DFT results

| crystal | symmetry | method | result |
|---|---|---|---|
| Ag₃C₃N₃Te₂S | Cm, No. 8 | hybrid DFT (HSE06) | mass density 3.422 g/cm^3; average nearest-neighbour interatomic distance 1.624 Å; unit-cell parameter a 8.022 Å; b 13.96 Å; c lattice constant 6.545 Å; cell angle beta (conventional cell) 114.1 ° |
| chalcopyrite MgGeSb₂ | - | DFT (r2SCAN) | mass density 4.496 g/cm^3; average nearest-neighbour interatomic distance 2.696 Å; unit-cell parameter a 6.429 Å; c lattice constant 12.17 Å; average distance from the Sb site to its 4 nearest neighbors 2.737 Å |